Calculated properties

3C-carborundum, substitutional gadolinium on the silicon site (Gd_Si)
functional: r²SCAN with HSE06 band edges
remark: this method missed its lab check on levels
zero phonon line (hole capture at charge -1): 1.21 eV
relaxation energy (hole capture at charge -1): 0.40 eV
mean phonon energy (hole capture at charge -1): 41 meV
lower bound on the Huang Rhys factor (hole capture at charge -1): 9.9
classical barrier to nonradiative capture (hole capture at charge -1): 0.40 eV
emission width at 300 K (hole capture at charge -1): 0.37 eV

diamond (carbon), hydrogen-vacancy pair (H_i–V_C), charge-state-specific ground-state geometry
functional: HSE
lowest principal value of the elastic dipole (positive if it expands the crystal) (charge 0): 1.6 eV
middle principal value of the elastic dipole (positive if it expands the crystal) (charge 0): 7.8 eV
highest principal value of the elastic dipole (positive if it expands the crystal) (charge 0): 12.0 eV